Computed values

We ran the study of a defect (r²SCAN+rVV10, against HSE06's band edges) on Cu on Cd's site in Cd5SeS4 (R3m) and found that its defect's formation energy in mid-gap, under the growth that favours it is 0.45 eV.

We ran r²SCAN+rVV10 on a neutral Te-site vacancy (V(Te)) in BiAsTe3 (P2_1/m) and found that its change of the net moment by a vacancy is 0.00 μB.

When Mo3Se4 (P6_3/m) is calculated with r²SCAN+rVV10, the bulk modulus is 73 GPa.

When antiperovskite RhMn3N(100) surface is calculated with r2SCAN meta-GGA, the surface energy is 1.59 J/m².

We ran r²SCAN+rVV10 on RuPS (P2_1/c) and found that its net moment is 0.00 μB per atom.

We ran r2SCAN meta-GGA on Bi3LiSi2O9(021) surface (P2_1/c) (remark: may be polar) and found that its surface energy is 0.56 J/m².

We ran HSE06 hybrid DFT on CdGeO3 (C2/c) and found that its calculated band gap is 3.32 eV.

We ran r²SCAN+U on VMnO4 (C2/c) and found that its calculated band gap is 1.40 eV.

When Zr4YN4(201) surface (C2/m) is calculated with r²SCAN+rVV10, the work function is 3.00 eV.

When In2TeSe4 (C2/m) is calculated with r²SCAN+rVV10, the volume is 28.7 Å³ per atom.

When BeCdSe2 (Pna2_1) is calculated with HSE06 hybrid DFT, the calculated least direct gap is 2.86 eV and the calculated band gap with spin-orbit coupling is 2.73 eV.

When interstitial C (C(i)) in Gd2Si2O7 (P2_1/c) is calculated with r2SCAN meta-GGA (remark: with one O atom pushed out of its site, with the framework broken), the binding energy of one added C atom is -5.10 eV.

We ran r2SCAN meta-GGA on BeHf4N2 (Cmcm) and found that its energy of formation is -1.23 eV per atom.

When interstitial H (H(i)) in Mg5La3 (Cmmm) is calculated with r2SCAN meta-GGA, the binding energy of one added H atom is 1.09 eV and the volume that one added H atom takes up is -24.9 Å³.

We ran r²SCAN+rVV10 on GaLaTe2 (R-3m) and found that its calculated least direct gap is 1.59 eV.

When Ag substituting for Zn (Ag(Zn)) in Zn3HgTe4 (Pmn2_1) is calculated with the study of a defect (r²SCAN+rVV10, against HSE06's band edges), the defect's formation energy in mid-gap, under the growth that favours it is 0.01 eV and the defect's formation energy in mid-gap on its cheapest site, under the growth that favours it is 0.01 eV.

We ran r²SCAN+rVV10 on the (101) surface of Y2InSe (Cmcm) and found that its work function is 3.51 eV.

When the (10-2) surface of TmMoO4F (P21/c) is calculated with r2SCAN meta-GGA, the adsorption energy of whole H2 in r2SCAN is -0.12 eV.

When CdAg5Ce2Te6 (P1) is calculated with r²SCAN+rVV10, the largest atomic moment is 1.29 μB, the magnetisation is 0.09 T and the lead of parallel spins over the best other order is 1 meV per magnetic atom.

We ran band alignment in G0W0 (on r²SCAN's bands) on weberite-type TaY3O7(011) surface (C222_1) and found that its ionisation energy by G0W0 at the most stable face is 7.71 eV and its electron affinity by G0W0 is 1.90 eV.

When anti-Ruddlesden–Popper Ca4As2O (I4/mmm) is calculated with r2SCAN meta-GGA, the calculated least direct gap is 1.82 eV.

When SnPtSc (P-62c) is calculated with r2SCAN meta-GGA, the density is 10.21 g/cm³, the energy above competing phases is 28 meV/atom, the cohesive energy is 5.40 eV/atom and the states at Fermi level is 0.43 per eV per atom.

When ordered inverse spinel TiZn2O4(110) surface is calculated with r²SCAN+rVV10, the ionization potential is 6.16 eV.

We ran HSE06 hybrid DFT on KC3O4N3 (C2/m) and found that its calculated band gap is 1.61 eV.